{"formula": "β-Al1.25Ga0.75O3/β-Al0.25Ga1.75O3 on β-Al0.25Ga1.75O3(−201)", "xc": "a dielectric-dependent hybrid + spin-orbit coupling", "remark": "this method failed a lab check: barrier for holes", "valence band offset of β-Al1.25Ga0.75O3 with respect to β-Al0.25Ga1.75O3 [eV]": -0.262}
{"formula": "InP/MgSe grown on In0.3125Ga0.6875As(110)", "xc": "HSE06 + spin-orbit coupling", "valence band offset of InP with respect to MgSe [eV]": 1.41, "calculated band gap of InP [eV]": 1.43, "calculated band gap of MgSe [eV]": 3.50}
{"formula": "Al0.625Ga0.375N/GaN on GaN(0001)", "xc": "HSE06 + spin-orbit coupling", "remark": "this method failed a lab check: barrier for holes", "valence band offset of Al0.625Ga0.375N with respect to GaN [eV]": -0.362}
{"formula": "SrSnO3/KTaO3 grown on LaAl0.25Sc0.75O3(001)", "xc": "a dielectric-dependent hybrid + spin-orbit coupling", "valence band offset of SrSnO3 with respect to KTaO3 [eV]": -0.436, "calculated band gap of SrSnO3 [eV]": 4.54, "calculated band gap of KTaO3 [eV]": 3.78}
{"formula": "Zn0.875Mg0.125S0.9375Te0.0625/AlP on ZnS(110)", "xc": "HSE06 + spin-orbit coupling", "valence band offset of Zn0.875Mg0.125S0.9375Te0.0625 with respect to AlP [eV]": -0.398, "calculated band gap of Zn0.875Mg0.125S0.9375Te0.0625 [eV]": 2.95, "calculated band gap of AlP [eV]": 2.02}
{"formula": "Mg0.1875Zn0.8125O/Mg0.0625Cd0.125Zn0.8125O on GaN(0001)", "xc": "HSE06 + spin-orbit coupling", "remark": "this method failed a lab check: barrier for holes", "valence band offset of Mg0.1875Zn0.8125O with respect to Mg0.0625Cd0.125Zn0.8125O [eV]": -0.163}
{"formula": "InxAl1−xP (x = 0.375)/Zn0.375Mg0.625S0.5Se0.5 grown on Ge(110)", "xc": "HSE06 + spin-orbit coupling", "valence band offset of In0.375Al0.625P with respect to Zn0.375Mg0.625S0.5Se0.5 [eV]": 1.03, "calculated band gap of In0.375Al0.625P [eV]": 2.19, "calculated band gap of Zn0.375Mg0.625S0.5Se0.5 [eV]": 3.37}
{"formula": "AlxGa1−xAs (x = 0.4375)/Zn0.6875Mg0.3125S0.5625Se0.4375 grown on Ge(110)", "xc": "HSE06 + spin-orbit coupling", "valence band offset of Al0.4375Ga0.5625As with respect to Zn0.6875Mg0.3125S0.5625Se0.4375 [eV]": 1.34, "calculated band gap of Al0.4375Ga0.5625As [eV]": 1.92, "calculated band gap of Zn0.6875Mg0.3125S0.5625Se0.4375 [eV]": 2.92}
{"formula": "KTaO3/KTaxSb1−xO3 (x = 0.75) grown on YInO3(001)", "xc": "a dielectric-dependent hybrid + spin-orbit coupling", "valence band offset of KTaO3 with respect to KTa0.75Sb0.25O3 [eV]": 0.128, "calculated band gap of KTaO3 [eV]": 3.73, "calculated band gap of KTa0.75Sb0.25O3 [eV]": 4.05}
{"formula": "BaxSr1−xHfO3 (x = 0.5)/La0.5Bi0.5In0.5Y0.5O3 grown on La0.5Bi0.5In0.5Y0.5O3(001)", "xc": "a dielectric-dependent hybrid + spin-orbit coupling", "valence band offset of Ba0.5Sr0.5HfO3 with respect to La0.5Bi0.5In0.5Y0.5O3 [eV]": -0.950, "calculated band gap of Ba0.5Sr0.5HfO3 [eV]": 5.97, "calculated band gap of La0.5Bi0.5In0.5Y0.5O3 [eV]": 4.21}
{"formula": "ZnO/Mg0.3125Cd0.125Zn0.5625O grown on ZnO(10−10)", "xc": "HSE06 + spin-orbit coupling", "remark": "this method failed a lab check: barrier for holes", "valence band offset of ZnO with respect to Mg0.3125Cd0.125Zn0.5625O [eV]": 0.190}
{"formula": "BaxCa1−xHfO3 (x = 0.5)/SrSnO3 grown on SrZrO3(001)", "xc": "a dielectric-dependent hybrid + spin-orbit coupling", "valence band offset of Ba0.5Ca0.5HfO3 with respect to SrSnO3 [eV]": 0.104, "calculated band gap of Ba0.5Ca0.5HfO3 [eV]": 6.07, "calculated band gap of SrSnO3 [eV]": 4.02}
{"formula": "KxNa1−xTaO3 (x = 0.5)/BaxSr1−xGeO3 (x = 0.5) grown on CaSnO3(001)", "xc": "a dielectric-dependent hybrid + spin-orbit coupling", "valence band offset of K0.5Na0.5TaO3 with respect to Ba0.5Sr0.5GeO3 [eV]": -0.682, "calculated band gap of K0.5Na0.5TaO3 [eV]": 3.92, "calculated band gap of Ba0.5Sr0.5GeO3 [eV]": 0.999}
{"formula": "β-(AlxIn1−x)2O3 (x = 0.75)/β-Ga2O3 grown on β-AlIn0.25Ga0.75O3(−201)", "xc": "a dielectric-dependent hybrid + spin-orbit coupling", "remark": "this method failed a lab check: barrier for holes", "valence band offset of β-Al1.5In0.5O3 with respect to β-Ga2O3 [eV]": -0.0367}
{"formula": "PbSnO3/SrZrO3 on SrZrO3(001)", "xc": "a dielectric-dependent hybrid + spin-orbit coupling", "valence band offset of PbSnO3 with respect to SrZrO3 [eV]": 0.980, "calculated band gap of PbSnO3 [eV]": 3.03, "calculated band gap of SrZrO3 [eV]": 5.93}
{"formula": "InxAl1−xN (x = 0.125)/GaN grown on ZnO(0001)", "xc": "HSE06 + spin-orbit coupling", "remark": "this method failed a lab check: barrier for holes", "valence band offset of In0.125Al0.875N with respect to GaN [eV]": -0.417}